DFT results

Compound; Symmetry; System; Theory; Remark; Result
2×1-reconstructed clean Si(001) surface at +3.0% biaxial in-plane strain; -; reaction C (adatom) + Si (top layer) → C (top layer) + Si (adatom) (incorporation of an adatom), surface supercell of 2.51 nm²; RPBE//r2SCAN+rVV10; not checked against measurements; energy change on incorporation (negative if favorable) -0.57 eV
surface reaction between Al(CH3)2* and MoOF4* giving Al(CH3)2F* and MoOF3* on molybdenum (110); -; -; rev-vdW-DF2; "this method missed its lab check; only an estimate, as no saddle converged"; barrier height from the separately adsorbed reactants 0.10 eV
wurtzite aluminum nitride; P6_3mc; Pt on the Al site, charge-state-specific ground-state geometry; HSE06; "a doubtful electronic state; not checked against measurements"; "thermodynamic transition level ε(0/-1) relative to the valence band maximum at a hydrostatic volumetric strain of -1.5% 2.864 eV; thermodynamic transition level ε(0/-1) relative to the valence band maximum at a hydrostatic volumetric strain of +1.5% 2.820 eV; defect level E(0/-1) − Ev, (001) biaxial strain of +2% 2.534 eV; thermodynamic transition level (0/-1) relative to the valence band maximum, uniaxial stress along [100] giving -1% strain, energetically preferred orientation 2.865 eV; thermodynamic transition level (0/-1) relative to the valence band maximum, uniaxial stress along [100] giving +1% strain, energetically preferred orientation 2.752 eV"
the gas-phase dissociative ionization e⁻ + RuCpCl → RuCl + Cp⁺ + 2 e⁻; -; -; B2GP-PLYP-D3(BJ)//ωB97X-D3(BJ); not checked against measurements; 0 K thermochemical limit for the reaction 12.95 eV
pristine iridium (111) substrate; -; C atom (bonded to 2 H, C and S) of intact adsorbed EtSH, adsorbed at a surface density of 0.98 × 10¹⁴ per cm²; r2SCAN ΔSCF on r2SCAN+rVV10 geometries; its lab check passed, but had no case like this; C 1s BE (vs. EF, one-point calibration to experiment) 284.90 eV
the gas-phase dissociative electron attachment e⁻ + ZnEtCl → ZnCl⁻ + C2H5; -; -; ωB97M-V//ωB97X-D3(BJ); not checked against measurements; 0 K thermochemical limit for the reaction 0.80 eV
CF2 adsorbed on Si(100)-(2×1) with one NH2 and one H per dimer, all NH2 on the same side of the row; -; adsorbed without dissociation, 0.85/nm²; HSE06-D3//r2SCAN+rVV10; "not checked against measurements; at best metastable, as a reacted form is lower in r2SCAN+rVV10"; adsorbate binding energy Eb (more negative = stronger binding) -0.70 eV
alpha-gallium(III) nitride; -; Sr on the Ga site, charge-state-specific ground-state geometry; HSE06; not checked against measurements; "thermodynamic transition level ε(+1/0) relative to the valence band maximum at a hydrostatic volumetric strain of -1.5% 0.252 eV; thermodynamic transition level ε(+1/0) relative to the valence band maximum at a hydrostatic volumetric strain of +1.5% 0.280 eV; defect level E(+1/0) − Ev, (001) biaxial strain of -2% 0.197 eV; defect level E(+1/0) − Ev, (001) biaxial strain of +2% 0.192 eV; thermodynamic transition level (+1/0) relative to the valence band maximum, uniaxial stress along [100] giving -1% strain, energetically preferred orientation 0.210 eV; thermodynamic transition level (+1/0) relative to the valence band maximum, uniaxial stress along [100] giving +1% strain, energetically preferred orientation 0.238 eV"
quartz (silicon dioxide); P3_221; Zr on the Si site complexed with the O self-interstitial, charge +2, spin 1, about C1 symmetry, nucleus: Zr with 5 O at 1.89 to 2.36 Å, part of the defect, 3.45 Å from the atom with the most spin; HSE06; the sign means little, as η is near 1; "⁹¹Zr nuclear quadrupole coupling constant (NQCC) 31.1 MHz; asymmetry parameter η 0.97"
CH2C(C)CH* dissociation into CH2CC* and CH* on O-precovered Ru(0001) (3.9 O/nm²); -; A = 1.02 nm²; optB88-vdW//rev-vdW-DF2; the same calculation in rev-vdW-DF2 missed its lab check on clean surfaces' barriers; "intrinsic activation energy of the surface step, from the adsorbed reactant 0.80 eV; reverse barrier referenced to the products adsorbed separately 1.04 eV; ETS(covered) − ETS(clean), both relative to the gas phase 0.77 eV"
amorphous InGaZnO4 with OH (rearranged, 1.7 HF adsorbed per nm²); -; cell area 1.16 nm²; r2SCAN+rVV10; "a rebuilt layer, which a real surface needn't reach; one patch of a glass that a learned potential made"; "VBM of the upper half of the slab vs. vacuum -6.55 eV; conduction band edge of the slab's upper half on the absolute (vacuum) scale -4.25 eV"
monoclinic hafnia; P2_1/c; C on the O site complexed with C on the O site, charge-state-specific ground-state geometry; HSE06; "the supercell may bias an open shell's anisotropy; a charge isn't stable at this strain; not checked against measurements"; thermodynamic transition level ε(+2/+1) relative to the valence band maximum at a hydrostatic volumetric strain of +1.5% 3.581 eV
ScNiAl2; Cmcm; J ⟂ [001] within the (100) surface plane, single crystal, Fuchs-Sondheimer-type diffuse surfaces with p = 0; r2SCAN + a Boltzmann size-effect model; "not checked against measurements; its bulk resistivity comes from a calculation that missed its lab check"; "resistivity of a 5 nm wide square wire at 295 K 39.2 μΩ·cm; resistivity of a 10 nm wide square wire at 295 K 30.8 μΩ·cm; resistivity of a 20 nm wide square wire at 295 K 26.1 μΩ·cm"
diamond (carbon); -; Te substitutional; HSE06; the host's gap may be too narrow; "double donor level (+2/+1) above Ev 3.14 eV; double donor level (+2/+1) below Ec 2.15 eV"
perovskite CaTiO3 with 1 Y for Ti and 1 Nb for Ti in 8 formula units; -; lowest arrangement found, stress-free, space group P1, pseudocubic axes a ≤ b ≤ c, single domain at 0 K and fixed strain; r2SCAN+rVV10 with PBEsol's Born charges and ε∞; "this method missed its lab check; the cell is polar, so this may be a frozen ferroelectric's response; r2SCAN+rVV10 overestimates undoped CaTiO3's permittivity"; "mean static dielectric constant ε0 141; static dielectric constant along a 186; static dielectric constant along b 160; static permittivity εc 77.9"
adsorbate-free Mo(110) paired with AlN(0001) bearing one NH2 or NH3 on each surface Al atom in a 3:1 ratio; -; "initial uptake of MoO2Cl2 after the inhibitor ethanol (100 Pa; a full layer wherever it stays), 10 Pa precursor partial pressure"; transition-state theory on r2SCAN+rVV10 (no better than guessing on published processes); "this method missed its lab check on sticking probabilities; first steps on ideal surfaces, not a film's selectivity; the limits are for a further step that takes 1 s or no time; this approach missed its lab check on selectivity; uptake on AlN is rough; uptake on Mo(110) is rough"; "lower limit of log10 r_uptake(Mo(110)) − log10 r_uptake(AlN) at 250 °C 2.1; lower limit of log10 r_uptake(Mo(110)) − log10 r_uptake(AlN) at 400 °C 2.9; lower limit of log10 r_uptake(Mo(110)) − log10 r_uptake(AlN) at 550 °C 3.4; upper bound on log10 of the uptake-rate ratio, Mo(110) to AlN, at 250 °C 5.4; upper bound on log10 of the uptake-rate ratio, Mo(110) to AlN, at 400 °C 5.5; upper bound on log10 of the uptake-rate ratio, Mo(110) to AlN, at 550 °C 5.5"
gaseous VBr2; -; name: vanadium dibromide; ωB97M-V//ωB97X-D3(BJ); -; "V 3d character of the orbital vacated on vertical ionization 64 %; V 4s character of the orbital vacated on vertical ionization 24 %; Br 4p character of the orbital vacated on vertical ionization 10 %; rms radius of the hole orbital for vertical ionization 1.4 Å"
bare TiN(111), ending in Ti; -; "surface N atom (bonded to 6 Ti; 1.1 Å below the surface's top heavy atom; one of 12 alike)"; r2SCAN ΔSCF on r2SCAN+rVV10 geometries; its lab check passed, but had no case like this; "N 1s BE (vs. EF, one-point calibration to experiment) 397.43 eV; ΔBE(N 1s) vs. the substrate peak 0.22 eV; N 1s core-level shift excluding final-state screening, relative to the same line of the substrate 0.15 eV; final-state contribution to the N 1s core-level shift relative to the substrate peak 0.07 eV"
CuCl bulk; F-43m; etch reaction CuCl(s) + CNCH3(g) → CuCl(CNCH3)(g); ωB97M-V//r2SCAN+rVV10; only r2SCAN+rVV10 has a lab check's verdict; energy change of the overall reaction per etched atom 0.22 eV
copper dialuminide; I4/mcm; P on the Al site; r2SCAN; another form has nearly the same energy; "relaxation volume in a 192-site supercell -1.2 Å3; nearest defect atom–Al distance 2.50 Å"
gas-phase dissociative electron attachment e⁻ + Te(SMe)2 → Te(SMe) + SMe⁻; -; -; r2SCAN-D4//ωB97X-D3(BJ); not checked against measurements; 0 K thermochemical limit for the reaction 0.33 eV
uncharged aqueous species [Ag(C3H4N2)(OH)]; -; "linear, singlet, ligand bound by 1 ring N, protonated at ring N; ligand, in any protonation state: imidazole"; B3LYP-D4/C-PCM with no outer waters; -; "nitrogen–hydrogen bond length for the most positive hydrogen 1.019 Å; zero-point energy 222.5 kJ/mol; ligancy of Ag 2"
otherwise H-covered Si(001)-2×1, with its top layer of Ge; -; "reaction GeH2* → Ge* + H2(g) (elimination from an adsorbed fragment; the group's H leaves with one of its own H atoms) bridging neighbouring atoms of two dimers in one row (Ge and Ge), 2.36 nm² cell"; RPBE//r2SCAN+rVV10; not checked against measurements; "ΔE to the non-interacting products (reaction energy) 0.27 eV; energy change of reaction up to the adsorbed products 0.27 eV; E_des of the gaseous product 0.00 eV"
a-InGaZnO (In:Ga:Zn = 2:1:1); -; O atom (neighbours Ga at 1.82 Å (which has 4 O), In at 2.23 Å (6 O), In at 2.24 Å (5 O), Zn at 2.44 Å (5 O)), defect-free quenched configuration #2, spectral broadening 1 eV, measured ZnO peak used as the energy calibration standard; r2SCAN with a full core hole; "not checked against measurements; a learned potential made the glass"; "O K-edge XANES peak height (absolute cross section, peak 1 of 2) 1.10 Mb; O K-edge absorption cross section at the 2nd of 2 peaks 0.71 Mb"
amorphous Ta2O5 surface with an OH density of 4.7 nm⁻²; -; reaction O-H* + AlMe2(OiPr) → O-AlMe(OiPr)* + CH4 (first ligand exchange), surface supercell of 1.27 nm²; r2SCAN+rVV10; "one patch of a glass that a learned potential made; the saddle covers only part of the step"; "transition-state interatomic distance of the H–C bond made in the reaction 1.44 Å; transition-state interatomic distance of the Al–O bond made in the reaction 2.89 Å; TS bond length of the O–H bond that is cleaved 1.21 Å; TS bond length of the Al–C bond that is cleaved 2.08 Å; lower bound on the imaginary vibrational wavenumber of the transition state 999 cm^-1"
gaseous SnCl3(acac); -; name: (acetylacetonato)trichlorotin; ωB97X-D3(BJ); -; zero-point energy 3.200 eV
Sb-doped 3C-SiC (F-43m) with 3.7% of the Si sites substituted (1.8×10²¹ cm⁻³); -; neutral dopants arranged periodically, fixed undoped r2SCAN cell, without spin-orbit interaction; r2SCAN; the same calculation in HSE06 missed its lab check; computed doping-induced band gap change between the host-like band edges -0.033 eV
amorphous WO3 with 4.1 OH per nm² (a model of tungsten's native oxide); -; "reaction O-[C3H9Si]* + Ru(EtCp)2 → O-Ru(EtCp)* + [C3H9Si]EtCp (Ru(EtCp)2 = bis(ethylcyclopentadienyl)ruthenium) at a full inhibitor layer of (dimethylamino)trimethylsilane (bound by SiMe3(NMe2) + H* → SiC3H9* + C2H7N; 2.7 per nm²), 1.46 nm² cell, gas at 10 Pa"; transition-state theory on rev-vdW-DF2//r2SCAN+rVV10; "not checked against measurements; from a constrained structure, not a true saddle; one patch of a glass that a learned potential made; with estimated vibrations"; log k (base 10, k in s⁻¹) for the surface reaction from the adsorbed state at 250 °C -35.2
isolated neutral Ag–Sn diatomic system; -; for the lowest-energy unrestricted determinant found; scalar-relativistic r2SCAN; -; "spin-squared expectation value ⟨S²⟩ at 0.35 Å 3.77; spin-squared expectation value ⟨S²⟩ at 0.4 Å 0.76; spin-squared expectation value ⟨S²⟩ at 0.45 Å 0.77; spin-squared expectation value ⟨S²⟩ at 0.5 Å 1.76; spin-squared expectation value ⟨S²⟩ at 0.6 Å 0.76; spin-squared expectation value ⟨S²⟩ at 0.7 Å 0.79"
ferroelectric LN; R3c; Ti on the Li site; r2SCAN; -; "shortest Ti–O separation, defect charge +3 1.90 Å; magnitude of the Ti displacement from its lattice site for defect charge +3 0.05 Å; shortest Ti–O separation, defect charge +2 1.96 Å; magnitude of the Ti displacement from its lattice site for defect charge +2 0.11 Å; shortest Ti–O separation, defect charge +1 1.96 Å; magnitude of the Ti displacement from its lattice site for defect charge +1 0.23 Å"
intermediate in the aqueous cleavage of the Ga-N bond of Ga(OH)2(H2O)-NHGa(OH)2(H2O) (a cluster model of GaN) by NH2OH (by its O); -; "3 further explicit waters, etchant at 1 mol/L, a path on which the metal first binds the new group; at this point: with the bond whole and a new group other than water on the metal"; ωB97M-V/SMD//B3LYP-D4; -; "Wiberg bond order between the central Ga and the leaving N 0.51; net atomic charge of the gallium centre from intrinsic atomic orbitals 1.28 e; IAO atomic charge on the departing N atom -0.95 e"
a-InGaZnO (In:Ga:Zn = 4:2:3); -; "O atom (bonded to 2 In, 1 Ga and 1 Zn; to 1 In, 1 Ga and 1 Zn without the defect; 2.85 Å from the defect) at interstitial H (charge -1; as H on metal; nearest metals In at 1.8 Å, Ga at 2.3 Å, Ga at 2.7 Å, Zn at 2.8 Å and Zn at 3.0 Å)"; r2SCAN; "such values missed their lab check; a learned potential made the glass; usually not the lowest form at this charge"; "¹⁷O quadrupolar coupling constant C_Q -2.83 MHz; electric field gradient asymmetry parameter 0.28"